First-principles data

compound	symmetry	case	theory	remark	result
Bi2Sc2Sb2Se9	Cm, No. 8	-	r2SCAN+D3(BJ)	-	heat of formation -0.88 eV/atom
CoPd2K2S4	Fmmm, No. 69	spins alternating (001) planes	PBEsol	-	largest single-site spin moment (m_max) 0.918 μ_B; E − E(FM start) -2.35 meV per Co atom
W2TaHfGe2	P4mm, No. 99	-	HSE06	without LO-TO splitting	highest optical phonon frequency at Γ 264 cm⁻¹
Ti2ScAs	Cmcm, No. 63	on the lattice of ScZr2As	PBEsol	-	density of states within about 0.2 eV of the Fermi energy 1.374 states/eV per atom; Hill-averaged shear modulus GH 41.72 GPa; VRH Young's modulus 100.2 GPa; Poisson's ratio (Hill) 0.201; aggregate compressional wave velocity VP 5.030 km s⁻¹; S-wave velocity of the polycrystalline material 3.076 km s⁻¹
Hf4Sr4O11	Amm2, No. 38	-	PBEsol	-	strong-absorption edge at α = 10 × 10⁴ cm⁻¹ 2.727 eV; optical reflectivity at a wavelength of 589 nm 15.94 %; index of refraction at 589 nm 2.288; absorption index k at 589 nm 0.275; index of refraction at 193 nm 2.462; absorption index k at 193 nm 1.198
Ni7Pt5	Pmmm, No. 47	-	PBEsol	-	atomic volume 12.5 Å^3/atom
Ga3AlP3As	Pmm2	-	HSE06	-	theoretical lowest direct bandgap 2.230 eV
VMnFeZn	F-43m	-	PBEsol+DMFT	-	maximum dynamically screened moment of a d shell in the paramagnetic state 1.504 μ_B; largest instantaneous d-shell magnetic moment 2.403 μ_B; m*/m_band 2.335